[hybrid DFT (HSE06)] wurtzite AlN (space group P6₃mc, hexagonal), Si atom occupying an Al lattice site next to a Ti atom occupying an Al lattice site, charge +1, spin 1/2, about C1 symmetry, nucleus: Ti with 4 N at 1.95 to 2.06 Å, part of the defect and with the most spin (remark: transition-metal guests' couplings missed their lab check; the orbital term is left out, and may be large): dipolar hyperfine constant T for ⁴⁷Ti (A∥ = a_iso + 2T) = 15.9 MHz